With HISS, we obtain for Ag1 Ir1 S2 (#164) a mean atomic volume of 18 Å^3/atom.
With DFT-PBEsol, we obtain for B2 Fe3 Pd1 (#42) a mean atomic volume of 10 Å^3/atom.